DFT results

1. hexagonal Pt$_{3}$U(0001) surface, slab thickness = 5.0 Å: PBEsol average distance from each atom to its closest neighbor 2.806 Å, slab thickness d between the centres of the outermost atoms 2.387 Å, closest atom–atom distance 2.797 Å
2. HfZrTiIn [Pmmm]: vdW-DF-cx average DOS within approximately ±0.4 eV of the Fermi level 1.083 states/eV per atom
3. CsRhSe2 [R3m], (11-20) surface, 7.8 Å film: PBEsol ionization potential 3.21 eV
4. orthorhombic Pd$_{4}$Zr$_{3}$P$_{4}$ [Immm, No. 71], selenium replacing phosphorus (8-fold site), site fraction 1/12: PBEsol energy of substitution 0.57 eV